Computed values

A15 V3Au, [001] axis strained uniaxially by -0.5% / SCAN / calculated band gap 0.0 eV; vs measured: unstrained V3Au (A15, Pm-3n): band gap 0 eV (a metal, no gap)
Cs3H2F (space group Immm) / PBE0 / calculated lowest direct band-gap energy E_dir 4.574 eV / median optical excitation energy 12.72 eV
TiNBr (space group No. 166) / TASK (remark: doubtful: the differences between the cells may be largely numerical noise or rounding) / CBM effective mass 1.26 m_0
C4H5N3O2 (space group No. 1), [100] axis strained by +3%, remaining dimensions unchanged / r2SCAN+rVV10 / calculated band gap 2.4 eV
ordered Hf0.25Zr0.75O2 (space group No. 21) / MACE-MPA-0 (machine-learned potential) / Voigt–Reuss–Hill shear modulus 35.00 GPa / Hill Young's modulus EH 97.71 GPa / Poisson's ratio (Voigt–Reuss–Hill average) 0.396 / isotropic aggregate VP 6.120 km/s / vt (polycrystal) 2.542 km/s / elastic Debye temperature θD 348.6 K
BaVAs2O8 (space group No. 12) / r2SCAN-L / highest spin moment of any atom 0.962 μB
WMo3S2Se6 (space group P-6m2) / r2SCAN+D3(BJ) / unit cell dimension a 3.267 Å / length of lattice vector c 25.69 Å / density 7.059 g/cm^3 / average nearest-neighbor distance 2.487 Å
LaTiNi2Ge2 (space group P-3m1) / AM05 / density of states within about 0.2 eV of the Fermi energy 0.643 states/eV per atom
ZrSnS4 (space group C2/m), on the lattice of ZrTiS4 / rev-vdW-DF2 / density of states within about 0.2 eV of the Fermi energy 0.096 states/eV per atom / Voigt–Reuss–Hill shear modulus 28.37 GPa / Hill Young's modulus EH 73.37 GPa / Poisson's ratio (Voigt–Reuss–Hill average) 0.293
MnCo5Al6 (space group No. 65) / r2SCAN meta-GGA (remark: doubtful) / V/N 12 Å3/atom
CaAuF5 (space group No. 2) / PBE0+SOC / bulk modulus B0 15 GPa
C8H5IN4 (space group No. 2), at 3 gigapascals / HSE06+D3(BJ) / V/N 10 Å3/atom
Ag3Au5Al6 (space group No. 38), at 7.5 gigapascals / r2SCAN meta-GGA / longest center-to-vertex distance in the Al coordination polyhedron 3.368 Å / relative volume change -5.458 %
AgIr2Cu21 (space group P2/m) / r2SCAN+rVV10 / calculated band gap 0.0 eV
CoNi4Ru3 (space group No. 35) / PBEsol+DMFT / highest long-lived on-site d-electron moment in the paramagnetic (PM) phase 0.617 μB / largest instantaneous d-shell moment m_inst 1.604 μB / quasiparticle mass enhancement 1.635
CuMoFe2Pt4 (space group P4/mmm), +1.5% biaxial strain in the (001) plane / HSE06 hybrid DFT / magnetic moment per atom 1.0 μ_B/atom